Calculations on ordered Sc0.25Ga0.25Al0.5N in P3m1, No. 156 ((0001) biaxial strain, ε = -1.5%) with DFT-PBEsol yield an a of 3.166 angstrom, a c-axis lattice parameter of 10.48 angstrom, a crystallographic density D_x of 4.100 g cm⁻³, an avg. NN distance r_NN of 1.917 angstrom, a distance from gallium to the closest atom in its first coordination shell of 1.938 angstrom and a longest Ga bond length in the first coordination shell of 1.965 angstrom.
With DFT-PBEsol, we obtain for GeSi7 in R3 (-0.5% biaxial strain in the (0001) plane) an a of 9.364 angstrom, a c-axis lattice parameter of 5.765 angstrom, a crystallographic density D_x of 3.064 g cm⁻³, an avg. NN distance r_NN of 2.352 angstrom, a distance from silicon to the closest atom in its first coordination shell of 2.339 angstrom and a longest Si bond length in the first coordination shell of 2.418 angstrom.